First-principles data

When an isolated pair of neutral Co and I atoms (lowest electronic state found, spin-unrestricted) is calculated with scalar-relativistic Hartree-Fock (remark: unlike r2SCAN's), the number of excess majority-spin electrons at a distance of 0.35 Å is 2, the number of excess majority-spin electrons at a distance of 0.4 Å is 0.00, the number of excess majority-spin electrons at a distance of 1.2 Å is 0.00, the number of excess majority-spin electrons at a distance of 1.8 Å is 4, the number of excess majority-spin electrons at a distance of 2 Å is 4 and the number of excess majority-spin electrons at a distance of 2.2 Å is 4.